## tetragonal Li3AgI4 (space group I-42m, tetragonal)
HSE results
theoretical electronic band gap: 4.47 eV